| Formula | Case | Functional | Remark | ΔE$_{mix}$ vs. isostructural 2D Ga$_2$SeS and 2D Ga$_2$TeS [meV per atom] |
|---|---|---|---|---|
| ordered GaTe$_{0.375}$Se$_{0.125}$S$_{0.5}$ | 2D slab | PBE | doubtful: the cell and its end members may not have kept one structure | 0.331 |
| ordered GaTe$_{0.25}$Se$_{0.25}$S$_{0.5}$ | 2D slab | MS2 | doubtful: it includes the strain energy of another functional's geometry | 0.995 |